With LDA, we obtain for Hf on nitride planes Al·Al·Al·Al·Al·Al·Al·Al on GaN at −2.4% strain, In in channel plane 2 (remark: planes in order from the GaN) a sheet density of 28.6 10¹²/cm², a mean barrier height of 1.76 eV, a least buckling of a nitride plane of 0.58 Å, a depth of the electron gas of 3.44 Å and a subband splitting of 1.12 eV.
Calculations on TiN on nitride planes Al·Al·Al·Al·Al·Al·Al·Al on GaN at −2.4% strain, In in channel plane 3 with GGA-PBEsol (remark: planes in order from the GaN) yield a sheet density of 15.4 10¹²/cm², a least buckling of a nitride plane of 0.60 Å, a depth of the electron gas of 5.78 Å and a subband splitting of 1.17 eV.
Calculations on NbN-gated GaN with a 12-monolayer nitride barrier (layer sequence 7×Al, 1×In, 4×Al) and In in channel monolayer 3 at strain ε = +0% with LDA (remark: planes in order from the GaN) yield a sheet density of 18.1 10¹²/cm², a least buckling of a nitride plane of 0.54 Å, a depth of the electron gas of 5.49 Å and a subband splitting of 0.954 eV.
With LDA, we obtain for NbC/10 ML AlN/GaN under −0.5% strain with In in channel plane 4 (remark: planes in order from the GaN) a sheet density of 16.6 10¹²/cm², a mean barrier height of 2.20 eV, a least buckling of a nitride plane of 0.56 Å, a depth of the electron gas of 7.60 Å and a subband splitting of 1.05 eV.